1. YTe$_{2}$S (space group No. 63): r2SCAN+rVV10 L* 80, color coordinate a* 8, CIE b* 13, CIELAB chroma 15